DFT results

* cyclo-C(CHCH3)CHCHCHCHCH adsorbed on Ru(10-11): rev-vdW-DF2 (remark: this method missed its lab check) formation energy (against CH4(g) and H2(g)) 4.74 eV
* BCl2 adsorbed on the Mo(110) surface: optB88-vdW//rev-vdW-DF2 (remark: the same calculation in rev-vdW-DF2 missed its lab check; some starts fell apart, so it may be short-lived) formation energy (against HCl(g), BH3(g) and H2(g)) -3.32 eV